Computed values

Within HSE06, N on the Se site in GeAsSe (space group Pnna, #52) (using elemental reference phases for the atomic chemical potentials) (remark: not checked against measurements) is found to have a formation energy with the Fermi level at midgap of 2.37 eV, a favoured charge state with the Fermi energy at the middle of the band gap of -1 e, an E_f(q = +1, EF = E_VBM) of 2.14 eV, an E_f(q = 0, EF = E_VBM) of 2.71 eV and an E_f(q = -1, EF = E_VBM) of 3.52 eV.
Ta on the Mo site in hexagonal MoTe2 (using elemental reference phases for the atomic chemical potentials) was studied in rev-vdW-DF2 with HSE06 band edges (remark: not checked against measurements), where its formation energy with the Fermi level at midgap equals -0.42 eV and its favoured charge state with the Fermi energy at the middle of the band gap equals -1 e.